Simulation summary

ordered Ba0.5Ca0.5TiO3 [Fm-3m, No. 225], +1.5% biaxial strain parallel to (111), zero out-of-plane strain by r2SCAN+SOC => E(ε) − E(0) 7.477 meV/atom, direction-averaged in-plane stress σ_ip (positive for tension) 6.367 GPa
Zr2TiS6, sheet, uniaxial strain of +1.2% in the sheet plane, transverse to the shortest primitive vector by PET-OMAD-S (machine-learned potential) => E(ε) − E(0) 1.124 meV/atom, 2D uniaxial stress σ (positive in tension) 0.822 N/m
zinc-blende cadmium(II) selenide, uniaxially strained by -1.5% along [001] by vdW-DF-C09 => E(ε) − E(0) 0.252 meV/atom, σ_uniaxial (tensile > 0) -0.303 GPa
MnP-type palladium monosilicide [Pnma, No. 62], +1.5% biaxial strain parallel to (001), zero out-of-plane strain by PET-OMat-S (machine-learned potential) => E(ε) − E(0) 6.244 meV/atom, direction-averaged in-plane stress σ_ip (positive for tension) 4.315 GPa
ordered PbS0.25Se0.75 [R-3m, No. 166], +2% axial strain along [11-20] at fixed cross-section by DFT (PBEsol) => E(ε) − E(0) 3.007 meV/atom, σ_uniaxial (tensile > 0) 1.772 GPa
ordered Ge0.25Si0.75O2 [C2/m, No. 12], (100) in-plane biaxial strain of +2% by rigid-ion Morse (force field) => E(ε) − E(0) 12.32 meV/atom, direction-averaged in-plane stress σ_ip (positive for tension) 11.20 GPa
orthorhombic LaBCO, uniaxially strained by +1% along [001] by DFT (PBEsol) => E(ε) − E(0) 0.427 meV/atom
4H-SiC [P63mc], +1.2% biaxial strain in the (0001) plane by Tersoff (force field) => E(ε) − E(0) 5.381 meV/atom, direction-averaged in-plane stress σ_ip (positive for tension) 6.960 GPa
GaIn2As3 [P63mc, No. 186], (0001) in-plane biaxial strain of +0.5% by DFT (PBE) => E(ε) − E(0) 0.447 meV/atom, direction-averaged in-plane stress σ_ip (positive for tension) 0.557 GPa
γ′-Fe4C, (001) in-plane biaxial strain of +3% by PET-OMat-S (machine-learned potential) => E(ε) − E(0) 17.69 meV/atom, direction-averaged in-plane stress σ_ip (positive for tension) 8.383 GPa
LaSi2NbO8 [I-4m2, No. 119], (100) in-plane biaxial strain of +2.4% by CHGNet 0.3.0+D3(BJ) (machine-learned potential) => E(ε) − E(0) 16.82 meV/atom, direction-averaged in-plane stress σ_ip (positive for tension) 8.958 GPa
Pb5Sn5S6Te4 [Cm], +1.2% biaxial strain in the (100) plane by DFT (PBE) => E(ε) − E(0) 2.143 meV/atom, direction-averaged in-plane stress σ_ip (positive for tension) 0.917 GPa